intermetallic K3Pt4Au2 [Imma] by r²SCAN => volume 20.3 Å³/atom
sodium manganese oxide (Na3Mn2O5) [P-1] by r²SCAN => density 4.18 g/cm³, energy above competing phases 40 meV/atom, cohesive energy 4.37 eV/atom
C4O2N4S2 [P-1] by r2SCAN+D4 => formation energy 0.02 eV/atom
scandium titanium iridium boride (Sc2Ti2IrB5) [Cmcm] by r²SCAN => calculated band gap 0.00 eV
copper magnesium scandium sulfide (CuMgScS3) [R3m] by r2SCAN+rVV10, at 300 K with vibrations => volume at 300 K with vibrations by r2SCAN 18.27 Å³ per atom
Zr4Al2Pb [Cmmm] by r²SCAN => formation energy -0.39 eV/atom
ordered Cs2CdBr1.5Cl2.5 [Pm] by HSE => calculated band gap 5.08 eV
Ba2TaRhSe6 [P-3m1] by r2SCAN+rVV10 => density 6.64 g/cm³, energy above competing phases 18 meV/atom, cohesive energy 4.90 eV/atom